{"formula": "Au2CuSn", "sg": "R3m", "case": "-1.5% biaxial strain in the (10-10) plane", "xc": "PBEsol", "remark": "doubtful", "E_strain [meV per atom]": 1.630}
{"formula": "MgZn3O4", "sg": "Cmmm", "case": "-1.2% uniaxial strain along [100]", "xc": "PBEsol", "E_strain [meV per atom]": 1.103, "uniaxial stress (tension positive) [GPa]": -2.584}
{"formula": "orthorhombic InAl3P3Sb", "sg": "Pmm2, #25", "case": "+1.5% (001) biaxial strain", "xc": "r2SCAN", "E_strain [meV per atom]": 3.637, "mean biaxial stress (tension positive) [GPa]": 1.609}
{"formula": "cubic cesium lithium aluminum chloride Cs2LiAlCl6", "sg": "Fm-3m, #225", "case": "+0.75% (111) biaxial strain", "xc": "PET-OMAD-S+D3(BJ) (machine-learned potential)", "E_strain [meV per atom]": 0.534, "mean biaxial stress (tension positive) [GPa]": 0.474}
{"formula": "rhombohedral indium gallium aluminum nitride In3GaAlN5", "sg": "R3m, #160", "case": "+3% (10-10) biaxial strain", "xc": "LDA", "E_strain [meV per atom]": 20.60, "mean biaxial stress (tension positive) [GPa]": 8.400}
{"formula": "Ga2AlPAs2", "sg": "P3m1", "case": "-0.75% biaxial strain in the (0001) plane", "xc": "PET-OMat-S (machine-learned potential)", "E_strain [meV per atom]": 1.202, "mean biaxial stress (tension positive) [GPa]": -1.163}
{"formula": "PtS2", "sg": "P63mc", "case": "-0.8% biaxial strain in the (0001) plane", "xc": "r2SCAN+D3(BJ)", "E_strain [meV per atom]": 1.795, "mean biaxial stress (tension positive) [GPa]": -1.850}
{"formula": "TiPdGe", "sg": "P-62m", "case": "+1.2% biaxial strain in the (0001) plane", "xc": "SevenNet-0 (machine-learned potential)", "E_strain [meV per atom]": 1.234, "mean biaxial stress (tension positive) [GPa]": 1.015}